Computed values

Au1 Si1 Te1 (C2/m)
functional: r²SCAN+rVV10
wavelength of the reflectance dip: 530 nm
reflectance at the local minimum of the reflection spectrum: 44 %

Ca1 Cl2 H2 Yb1 (P4mm)
functional: r²SCAN with spin–orbit coupling
spin-orbit-induced spin splitting in the valence band: 25 meV
magnitude of the conduction-band spin splitting: 6 meV
spin-splitting coefficient α_CB: 0.18 eV Å

Ba1 Ni2 Sb2 (P2₁/m)
functional: r2SCAN
calculated SOC-corrected band gap: 0.00 eV

C₁₂H₁₇BO₄S (P1̄)
functional: r²SCAN+rVV10
S quadrupolar coupling constant C_Q (absolute value): 28.1 MHz
S NQR frequency ν_NQR (highest line): 15.1 MHz

Br6 Cr1 Ti1 (C2/c)
functional: r²SCAN+U+rVV10
antiferromagnetic-to-paramagnetic transition temperature: 14 K
mean-field ordering temperature: 44 K
Weiss constant θ: 21 K
spin wave (SW) bandwidth W_SW: 32 meV
maximum magnon velocity: 1.2 km s⁻¹
slowest spin-wave velocity v_sw: 0.35 km s⁻¹

Ga1 Mn2 N1 (C2/m)
functional: r2SCAN
plasma frequency ω_p: 3.59 eV
root-mean-square Fermi velocity: 3.75 ×10⁵ m/s
product of resistivity and mean free path: 16.1 ×10⁻¹⁶ Ω m²
ω_p,min: 3.00 eV
maximum plasma frequency: 3.92 eV
ρλ along the most favorable axis: 12.5 ×10⁻¹⁶ Ω m²

Mg1 N6 Sc2 Ta3 (C2/m)
functional: r2SCAN
V/N: 10.7 Å³/atom

Re3 Si5 Tb2 (P4/mnc)
functional: r2SCAN
resistivity–mean free path product along the worst axis: 79.0 ×10⁻¹⁶ Ω m²